First-principles data

1. W2Si3O12 [P321]: an optimally tuned hybrid (PBE-based) short-range HFX fraction αSR (tuned) 45.5 %, spread of the Wannier function used for tuning 0.77 Å²
2. Al4As2S3 [Cc]: an optimally tuned hybrid (PBE-based) short-range HFX fraction αSR (tuned) 38.0 %, spread of the Wannier function used for tuning 1.98 Å²
3. chalcopyrite CuAlTe2: an optimally tuned hybrid (PBE-based) short-range HFX fraction αSR (tuned) 25.6 %, spread of the Wannier function used for tuning 5.31 Å²
4. Hf2Ru3Sb2 [R3m]: an optimally tuned hybrid (PBE-based) short-range HFX fraction αSR (tuned) 4.1 %, spread of the Wannier function used for tuning 2.69 Å²
5. Be3SiAs2Te2 [P-4m2]: an optimally tuned hybrid (PBE-based) short-range HFX fraction αSR (tuned) 36.1 %, spread of the Wannier function used for tuning 2.99 Å²
6. FrH [Fm-3m]: an optimally tuned hybrid (PBE-based) short-range HFX fraction αSR (tuned) 41.8 %, spread of the Wannier function used for tuning 2.78 Å²
7. GaAlGeSiAs2 [Pmn21]: an optimally tuned hybrid (PBE-based) short-range HFX fraction αSR (tuned) 25.6 %, spread of the Wannier function used for tuning 3.87 Å²
8. Cs2La2(SeO3)(TeO3)I4 [Pm]: an optimally tuned hybrid (PBE-based) short-range HFX fraction αSR (tuned) 53.7 %, spread of the Wannier function used for tuning 2.61 Å²
9. ordered In0.25Ga0.75N [Pmn21]: an optimally tuned hybrid (PBE-based) short-range HFX fraction αSR (tuned) 19.6 %, spread of the Wannier function used for tuning 2.08 Å²
10. MgZn3Si4P8 [P-4]: an optimally tuned hybrid (PBE-based) short-range HFX fraction αSR (tuned) 25.4 %, spread of the Wannier function used for tuning 2.77 Å²
11. In2WN4 [Fd-3m]: an optimally tuned hybrid (PBE-based) short-range HFX fraction αSR (tuned) 13.9 %, spread of the Wannier function used for tuning 2.15 Å²
12. KICl2 [Pnma]: an optimally tuned hybrid (PBE-based) short-range HFX fraction αSR (tuned) 47.3 %, spread of the Wannier function used for tuning 5.50 Å²
13. LuCuO2 [Pnma]: an optimally tuned hybrid (PBE-based) short-range HFX fraction αSR (tuned) 27.8 %, spread of the Wannier function used for tuning 0.86 Å²
14. MgIn2GeN4 [I-4]: an optimally tuned hybrid (PBE-based) short-range HFX fraction αSR (tuned) 20.3 %, spread of the Wannier function used for tuning 1.64 Å²
15. Pd2I3Br [C2221]: an optimally tuned hybrid (PBE-based) short-range HFX fraction αSR (tuned) 37.0 %, spread of the Wannier function used for tuning 2.37 Å²
16. rock-salt MgSe: an optimally tuned hybrid (PBE-based) short-range HFX fraction αSR (tuned) 36.7 %, spread of the Wannier function used for tuning 2.38 Å²
17. SnP2O7 [P63/m]: an optimally tuned hybrid (PBE-based) short-range HFX fraction αSR (tuned) 35.3 %, spread of the Wannier function used for tuning 0.84 Å²
18. CdZnSi2P4 [I-4]: an optimally tuned hybrid (PBE-based) short-range HFX fraction αSR (tuned) 22.9 %, spread of the Wannier function used for tuning 3.00 Å²
19. CuAlS2 [Pmc21]: an optimally tuned hybrid (PBE-based) short-range HFX fraction αSR (tuned) 25.9 %, spread of the Wannier function used for tuning 3.29 Å²
20. W4B4Se11S [P-3m1]: an optimally tuned hybrid (PBE-based) short-range HFX fraction αSR (tuned) 6.8 %, spread of the Wannier function used for tuning 4.16 Å²